{"formula": "Ca (111) deposited on Co2FeAl (111)", "xc": "r2SCAN+rVV10", "ideal work of separation [J/m2]": 2.91, "smallest cross-interface atomic separation [angstrom]": 2.89, "contact potential difference Φ(Ca) − Φ(Co2FeAl) [eV]": -1.01}
{"formula": "TiN (100) deposited on Hf (0001), coincidence cell 4", "xc": "r2SCAN+rVV10", "ideal work of separation [J/m2]": 3.18, "smallest cross-interface atomic separation [angstrom]": 2.14, "contact potential difference Φ(TiN) − Φ(Hf) [eV]": -1.78}
{"formula": "ZnO (0001)B deposited on HfSe2 (0001), coincidence cell 2", "xc": "r2SCAN+rVV10", "ideal work of separation [J/m2]": 0.627, "smallest cross-interface atomic separation [angstrom]": 2.39}
{"formula": "P42/mnm RuO2(110) on Pnma NiSi(111)", "xc": "r2SCAN+rVV10", "ideal work of separation [J/m2]": 2.51, "smallest cross-interface atomic separation [angstrom]": 1.64, "contact potential difference Φ(RuO2) − Φ(NiSi) [eV]": 0.663}
{"formula": "BeTe (110) deposited on Cu3TaS4 (110)", "xc": "r2SCAN+rVV10", "ideal work of separation [J/m2]": 0.750, "smallest cross-interface atomic separation [angstrom]": 2.16, "interfacial dipole shift [eV]": 0.548}
{"formula": "KCl (100) deposited on TiO2 (100) (P42/mnm)", "xc": "r2SCAN+rVV10", "ideal work of separation [J/m2]": 0.358, "smallest cross-interface atomic separation [angstrom]": 2.61, "interfacial dipole shift [eV]": -0.768}
{"formula": "CaSe (100) deposited on CaS (100), coincidence cell 2", "xc": "r2SCAN+rVV10", "ideal work of separation [J/m2]": 0.344, "smallest cross-interface atomic separation [angstrom]": 3.07, "interfacial dipole shift [eV]": 0.104}
{"formula": "LaCd (110) deposited on Bi2In4S9 (001)", "xc": "r2SCAN+rVV10", "remark": "this method failed a lab check: work of separation", "ideal work of separation [J/m2]": 2.12}
{"formula": "Y2MoO6 (100) deposited on Cu2CdSnS4 (001)", "xc": "r2SCAN+rVV10", "ideal work of separation [J/m2]": 0.462, "smallest cross-interface atomic separation [angstrom]": 1.98, "interfacial dipole shift [eV]": -0.0178}
{"formula": "AlSb (110) deposited on Y2Si2O7 (110)", "xc": "r2SCAN+rVV10", "ideal work of separation [J/m2]": 0.700, "smallest cross-interface atomic separation [angstrom]": 1.84, "interfacial dipole shift [eV]": 1.30}
{"formula": "RbF (100) deposited on TeO2 (100)", "xc": "r2SCAN+rVV10", "ideal work of separation [J/m2]": 0.356, "smallest cross-interface atomic separation [angstrom]": 2.21, "interfacial dipole shift [eV]": -0.409}
{"formula": "Ir (100) deposited on ZnO (11-20)", "xc": "r2SCAN+rVV10", "remark": "this method failed a lab check: work of separation", "ideal work of separation [J/m2]": 2.12}
{"formula": "Mo3B2 (100) deposited on BAs (100), coincidence cell 2", "xc": "r2SCAN+rVV10", "remark": "this method failed a lab check: work of separation", "ideal work of separation [J/m2]": 3.54}
{"formula": "Fm-3m TaC(100) on P21/m MoTe2(001)", "xc": "r2SCAN+rVV10", "ideal work of separation [J/m2]": 0.930, "smallest cross-interface atomic separation [angstrom]": 2.86, "contact potential difference Φ(TaC) − Φ(MoTe2) [eV]": -1.12}
{"formula": "Cu (111) deposited on hexagonal BN (0001)", "xc": "r2SCAN+rVV10", "remark": "this method failed a lab check: work of separation", "ideal work of separation [J/m2]": 0.510}
{"formula": "ScS (100) deposited on Yb (100)", "xc": "r2SCAN+rVV10", "ideal work of separation [J/m2]": 1.55, "smallest cross-interface atomic separation [angstrom]": 2.71}